{"formula": "ordered PdSe₀.₅S₁.₅", "sg": "P2₁, no. 4", "case": "bismuth substitutional on selenium, 1 in 4", "xc": "r²SCAN", "remark": "doubtful: it includes the strain energy of another functional's geometry", "substitution energy [eV]": 0.67}
{"formula": "Co-Al compound Co₃Al₄", "sg": "R3m, no. 160", "case": "nickel substitutional on cobalt (site 3 of 3), 8.33% Ni", "xc": "PBEsol", "electronic DOS in a window of about ±0.4 eV centered on the Fermi energy [states/eV per atom]": 0.765, "spin polarisation in the vicinity of the Fermi level [%]": -33.73, "net μ_spin per cell [Bohr magnetons]": 10.89, "highest spin moment of any atom [Bohr magnetons]": 1.365}
{"formula": "molybdenum ruthenium telluride Mo₂RuTe₄", "sg": "P1̄, no. 2", "case": "(010) surface plane, 13.9 Å film", "xc": "r²SCAN", "VBM depth below vacuum [eV]": 4.85}
{"formula": "Ba2MgP2", "sg": "Ibam", "case": "neutral Li interstitial, 30-atom cell, from the pure elements", "xc": "PET-MAD-S 1.6 (machine-learned potential)", "formation energy E_f [eV]": -0.01}
{"formula": "zinc aluminum tin nitride ZnAl₂SnN₄", "sg": "Pm, no. 6", "xc": "EV93", "theoretical largest energy gap near the Fermi level [eV]": 1.068, "theoretical energy separation between the highest filled and lowest empty states [eV]": 1.068}
{"formula": "BiSb₃Se₆", "sg": "P2₁/m, no. 11", "xc": "PBEsol", "formation enthalpy [eV/atom]": -0.27}
{"formula": "LN-type ZnTiO₃", "case": "indium substitutional on zinc, 1 in 8", "xc": "PBEsol", "substitution energy [eV]": 1.20}
{"formula": "silver copper indium telluride AgCu₃In₄Te₈", "sg": "P1, no. 1", "case": "nickel substitutional on copper (site 1 of 3), 1 in 6", "xc": "HSE06", "theoretical largest energy gap near the Fermi level [eV]": 0.902, "theoretical energy separation between the highest filled and lowest empty states [eV]": 0.902, "net μ_spin per cell [Bohr magnetons]": 1, "highest spin moment of any atom [Bohr magnetons]": 0.960}
{"formula": "scandium rhodium gallium silicide Sc₃RhGa₃Si₂", "sg": "P6̄2m, no. 189", "case": "(101̄0) surface plane, 5.7 Å film", "xc": "r²SCAN", "electron work function [eV]": 3.67}
{"formula": "Cu₂InGa₅P₄S₄", "sg": "I4̄2m, no. 121", "xc": "SOGGA11", "mean atomic volume [Å^3/atom]": 20.3}
{"formula": "SiP", "sg": "R3m", "case": "sheet, 1 layer", "xc": "r²SCAN", "VBM depth below vacuum [eV]": 6.19}
{"formula": "tantalum titanium carbide Ta₂Ti₃C₅", "sg": "R3̄m, no. 166", "case": "neutral vacant titanium site (site 2 of 2), 40-atom cell", "xc": "r²SCAN", "average outward displacement of the defect's nearest neighbors [Å]": 0.066, "greatest distance moved by any host atom [Å]": 0.074}
{"formula": "TiVS3", "sg": "P21/m", "case": "(010) surface, 9.7 Å film", "xc": "MACE-MPA-0 (machine-learned potential)", "E_surf [J/m²]": 0.75}
{"formula": "Na3TaS4", "sg": "I-42m", "case": "Ru substituting for Ta, 1 in 5", "xc": "DD-RSH-CAM", "theoretical largest energy gap near the Fermi level [eV]": 3.044, "theoretical energy separation between the highest filled and lowest empty states [eV]": 3.044, "net μ_spin per cell [Bohr magnetons]": 1, "highest spin moment of any atom [Bohr magnetons]": 0.731}
{"formula": "ZrNb2CrC4", "sg": "R3m", "case": "(11-20) surface, 4.7 Å film", "xc": "PBEsol+DMFT", "largest long-lived d-shell local moment in the paramagnetic state [Bohr magnetons]": 0.475, "max. d-shell μ_inst [Bohr magnetons]": 1.932, "quasiparticle mass renormalisation": 1.186}
{"formula": "BaO3", "sg": "Aea2", "case": "(010) surface, 14.3 Å film", "xc": "optB88-vdW", "E_vac − E_CBM [eV]": 2.57}